First-principles data

Crystal & Space group & Theory & Result \\
\hline
CeCuSn & P63/mmc & r²SCAN & unscreened free-electron (Drude) plasma energy 1.63 eV; smallest principal Drude plasma energy ħω_p 1.03 eV; energy of the lowest plasmon mode 12.71 eV; solar absorptance at zero transmittance 50 %; visible light transmittance of a 10 nm film 34 %; hyperbolic spectral bandwidth Δ(ħω) 0.00 eV \\
BaEu2CoO5 & Immm & r2SCAN+U & unscreened free-electron (Drude) plasma energy 0.77 eV; smallest principal Drude plasma energy ħω_p 0.53 eV; energy of the lowest plasmon mode 1.22 eV; above-plasmon transparency window width 0.00 eV; solar absorptance at zero transmittance 85 %; visible light transmittance of a 10 nm film 88 % \\